First-principles data

rutile GeO2, Sc dopant on a Ge site (ScGe) by DD-RSH-CAM -> shortest Sc–O bond length, q = +1 1.94 Å, displacement of Sc from the lattice site in charge state +1 0.26 Å, shortest Sc–O bond length, q = 0 1.95 Å, displacement of Sc from the lattice site in charge state 0 0.14 Å, shortest Sc–O bond length, q = -1 2.03 Å, displacement of Sc from the lattice site in charge state -1 0.00 Å
monoclinic Ga2O3, Li–H complex (Li_Ga–H_i), charge +1, spin 1, on the Ga site with 4 O at a mean 1.84 Å, about Cs symmetry, nucleus: Ga with 6 O at 1.93 to 2.07 Å, 2.0 Å from the atom with the most spin, mean of 2 alike by DD-PBE0 on HSE06 geometries (remark: the isotropic part lacks core polarization) -> isotropic hyperfine parameter a(⁶⁹Ga) -29.1 MHz, Ga-69 dipolar hyperfine constant A_dip (A∥ = A_iso + 2A_dip) -0.26 MHz